Q: What does hybrid DFT (HSE06) give for Al on Zn's site with added H near the interface of amorphous Al2O3 on amorphous InGaZn4O7 (0.1 Å into the amorphous InGaZn4O7 from interface 1) (remark: one site in one model; the passivant doesn't stay bonded at the defect; this method missed its lab check)?
A: The isotropic 1H hyperfine parameter at the most spin-polarized atom in charge state +1 is 1113.8 MHz.

Task: estimate the hybrid DFT (HSE06) result for interstitial H near the interface of SiO2 on the polar faces of 4H-SiC (7.0 Å into the 4H-SiC from interface 2, the C face, (000-1), of 4H-SiC against SiO2, bonded to 1 C + 1 Si at charge +1, bonded to 4 Si at charge -1) (remark: one site in one model; this method missed its lab check).
Answer: isotropic 1H hyperfine parameter at the most spin-polarized atom in charge state 0 974.9 MHz

Q: What does hybrid DFT (HSE06) give for H_i point defect near the interface of a-ZrO2 on a-Al2O3 (site in a-Al2O3 at 0.6 Å from interface no. 1, bound to 1 O in the +1 state and to 2 Zr in the -1 state) (remark: one site in one model; this method missed its lab check)?
A: The isotropic 1H hyperfine parameter at the most spin-polarized atom in charge state 0 is 974.0 MHz.

Task: estimate the hybrid DFT (HSE06) result for interstitial H near the interfaces of the Si(110)/SiO2/HfO2 stack (2.7 Å into the amorphous SiO2 from interface 3, the second interface of SiO2 with HfO2, bonded to 1 O at charge +1, bonded to 1 Hf at charge -1) (remark: one site in one model; this method missed its lab check).
Answer: isotropic 1H hyperfine parameter at the most spin-polarized atom in charge state 0 1450.2 MHz

Q: What does hybrid DFT (HSE06) give for interstitial H near the SiO2/Si0.75Ge0.25(110) interface, with the Si0.75Ge0.25 strained to Si (site in a-SiO2 at 5.2 Å from interface no. 2, bound to 1 O in the +1 state and to 1 Si in the -1 state) (remark: one site in one model; this method missed its lab check)?
A: The isotropic 1H hyperfine parameter at the most spin-polarized atom in charge state 0 is 1460.6 MHz.

Task: estimate the hybrid DFT (HSE06) result for a near-interface hydrogen interstitial in Al2O3/4H-SiC(0001) (5.2 Å into the 4H-SiC from interface 1, the Si face, (0001), of 4H-SiC against Al2O3, bonded to 1 C + 1 Si at charge +1, bonded to 4 Si at charge -1) (remark: one site in one model; this method missed its lab check).
Answer: isotropic 1H hyperfine parameter at the most spin-polarized atom in charge state 0 976.5 MHz

Task: estimate the hybrid DFT (HSE06) result for H interstitial (H_i) near the interface, o-Hf0.5Zr0.5O2(100) on a-SiO2 (2.7 Å from interface 2 in a-SiO2, bonded to 1 O for q = +1 and to 1 Si + 1 Zr for q = -1) (remark: one site in one model; this method missed its lab check).
Answer: isotropic 1H hyperfine parameter at the most spin-polarized atom in charge state 0 1452.8 MHz

Q: What does HSE06+D3(BJ) give for interstitial H near the interface of h-BN on monolayer MoS2 (3.6 Å into the h-BN from interface 2, bonded to 1 N at charge +1, bonded to 2 B at charge -1) (remark: one site in one model; this method missed its lab check)?
A: The isotropic 1H hyperfine parameter at the most spin-polarized atom in charge state 0 is 989.6 MHz.

Task: estimate the hybrid DFT (HSE06) result for H_i point defect near the interface of a-HfO2 on a-In3GaZn2O8 (site in a-In3GaZn2O8 at 6.3 Å from interface no. 1, bound to 1 O in the +1 state and to 2 In in the -1 state) (remark: one site in one model; this method missed its lab check).
Answer: isotropic 1H hyperfine parameter at the most spin-polarized atom in charge state 0 1152.2 MHz

Q: What does hybrid DFT (HSE06) give for H_i point defect near the interface of a-Al2O3 on a-InGaZnO4 (0.5 Å from interface 1 in a-InGaZnO4, bonded to 1 O for q = +1 and to 1 Ga + 1 Zn for q = -1) (remark: one site in one model; this method missed its lab check)?
A: The isotropic 1H hyperfine parameter at the most spin-polarized atom in charge state 0 is 1367.5 MHz.

Task: estimate the hybrid DFT (HSE06) result for interstitial H near the interface of Al2O3 on GaN(0001) (2.0 Å into the amorphous Al2O3 from interface 2, the N face, (000-1), of GaN against Al2O3, bonded to 1 O at charge +1, bonded to 2 Al at charge -1) (remark: one site in one model; this method missed its lab check).
Answer: isotropic 1H hyperfine parameter at the most spin-polarized atom in charge state 0 1272.0 MHz

Q: What does hybrid DFT (HSE06) give for H_i point defect near the interface of a-Al2O3 on a-SiO2 (site in a-Al2O3 at 2.1 Å from interface no. 1, bound to 1 O in the +1 state and to 2 Al in the -1 state) (remark: one site in one model; this method missed its lab check)?
A: The isotropic 1H hyperfine parameter at the most spin-polarized atom in charge state 0 is 1316.7 MHz.

Q: What does hybrid DFT (HSE06) give for interstitial H in the near-interface region of the Al2O3/Al0.25Ga0.75N(0001) system (5.0 Å into the Al0.25Ga0.75N from interface 2, the N face, (000-1), of Al0.25Ga0.75N against Al2O3, bonded to 1 Ga + 1 N at charge +1, bonded to 1 Al + 2 Ga at charge -1) (remark: one site in one model; this method missed its lab check)?
A: The isotropic 1H hyperfine parameter at the most spin-polarized atom in charge state 0 is 1186.1 MHz.

Q: What does hybrid DFT (HSE06) give for an interstitial H atom near the interface of a SiO2 layer on Si(110) (site in a-SiO2 at 5.2 Å from interface no. 2, bound to 1 O in the +1 state and to 1 Si in the -1 state) (remark: one site in one model; this method missed its lab check)?
A: The isotropic 1H hyperfine parameter at the most spin-polarized atom in charge state 0 is 1448.0 MHz.

Q: What does hybrid DFT (HSE06) give for O vacancy decorated with 2 H atoms near the amorphous Al2O3/amorphous InGa3Zn2O8 interface (d_int = 0.4 Å (in a-Al2O3, from interface #2)) (remark: one site in one model; this method missed its lab check)?
A: The isotropic 1H hyperfine parameter at the most spin-polarized atom in charge state +1 is 637.3 MHz.

Task: estimate the hybrid DFT (HSE06) result for H_i near the interface of Al0.25Ga0.75N grown pseudomorphically on GaN(0001) (in the GaN layer, 5.3 Å from its Ga-polar (0001) boundary with Al0.25Ga0.75N (interface 1), +1 state bonded to 1 N, -1 state to 3 Ga) (remark: one site in one model; this method missed its lab check).
Answer: isotropic 1H hyperfine parameter at the most spin-polarized atom in charge state 0 1198.4 MHz